Computed values

Calculations on a shorted PbZr0.5Ti0.5O3-based FeCAP (P4mm phase, (001) orientation) with Al(001) electrodes (17 cation planes thick, ending in (Zr,Ti)O2, ordered alloy, fcc Al strained to fit the film, abrupt single-domain model) with r2SCAN+rVV10 (remark: this method missed its lab check; carriers spilled into the film in r2SCAN+rVV10, so barriers and fields reflect a pinned band edge, not the interface; includes any change in the interface's bonding) yield a ΔΦB for electrons (P away from electrode − P toward electrode) of -0.91 eV, a thick-film-scaled change in the interfacial barrier EC − EF on ferroelectric switching (P away from minus toward the electrode) of -0.84 eV and an effective screening length λ_eff of -0.044 Å.